formula & space group & method & R at λ = 450 nm [%] & R at λ = 550 nm [%] & R at λ = 633 nm [%] & R at λ = 650 nm [%] \\
\hline
MoFeIr2 & I4/mmm & r2SCAN & 63 & 60 & 60 & 60 \\
Ca2Cu4Ga3 & Cmce & r2SCAN & 63 & 70 & 74 & 75 \\
In3AsS2 & Immm & r2SCAN & 36 & 24 & 28 & 35 \\
Sc2CO & C2/c & r2SCAN & 29 & 33 & 32 & 32 \\
Hf2S & P-3m1 & r2SCAN & 51 & 50 & 47 & 47 \\
PtAuZn2 & P4/mmm & r2SCAN & 48 & 59 & 74 & 76 \\
Mg5Rh4Bi & P4/mmm & r2SCAN & 59 & 65 & 71 & 71 \\
Ag3Zn5 & Cmmm & r2SCAN & 67 & 65 & 65 & 66 \\